DFT results

compound & space group & case & theory & remark & result \\
\hline
platinum & Cmcm & - & PBEsol & - & softest optical mode frequency at q = 0 (negative if unstable) -46.85 cm^-1 \\
NaBrCl2 & R-3m & - & r2SCAN & doubtful: it relaxed to a cell whose proportions differ from the given one's by over 8% & average volume per atom 27 Å³ per atom \\
LuH2S2Cl & P21/m & - & HSE06 & - & calculated direct band gap 3.451 eV \\
Na2ScSbS4 & P2/m & on the lattice of Na2ScSbSe4 & r2SCAN & - & mean nearest-neighbour (NN) spacing 2.796 Å; mean distance between the sulfur site and the 6 closest atoms 2.914 Å \\
Sc2InS & R3m & - & r2SCAN & - & e-ph resistivity at 300 K (I ∥ ab) 26.71 μΩ·cm; phonon-limited resistivity along the c axis at 300 K 58.84 μΩ·cm; λ 0.302; electron mean free path at 300 K 6.689 nm \\
InAl3N2As2 & P3m1 & on the lattice of GaAl3N2As2 & r2SCAN & - & softest optical mode frequency at q = 0 (negative if unstable) 45.07 cm^-1 \\
Ga2In2BN5 & Imm2 & - & HSE06 & - & ΔH_f -0.1 eV per atom \\
ZrNi2Sn & P63/mmc & - & WC & - & ΔH_f -0.5 eV per atom \\
SrAg2SiSTe3 & Cm & - & PBEsol & doubtful & direction-averaged hole mass m_h (harmonic mean) 0.676 m_0 \\
MgZn4HgO6 & C2 & - & MACE-MPA-0 (machine-learned potential) & - & largest normal-mode wavenumber at the simulation cell's Brillouin-zone center 503.5 cm^-1 \\
Rh2CuAl & P4/mmm & - & HSE06 & doubtful: differences from other cells or methods may come from unequal k-meshes, smearings or other settings; without LO-TO splitting & highest-frequency Γ mode without LO–TO splitting 303 cm^-1 \\
SrZn2Ag3 & P6/mmm & - & MACE-MPA-0 (machine-learned potential) & without LO-TO splitting & highest-frequency Γ mode without LO–TO splitting 161 cm^-1 \\
BaAg2GeS2Te2 & C2 & - & PET-MAD-S 1.6 (machine-learned potential) & - & ΔH_f -0.8 eV per atom \\
MnFe2Ni & R-3m & - & HSE03 & - & electronic density of states near the Fermi level (within about 0.2 eV) 0.437 states/eV per atom; spin polarization near the Fermi level -46.55 %; largest on-site spin moment 3.920 Bohr magnetons \\
ordered Mg0.25Zn0.75Se & P-43m & - & PET-OMat-S (machine-learned potential) & - & bulk modulus 53 GPa \\
CsO & Cmce & - & r2SCAN & - & ε_s 9 \\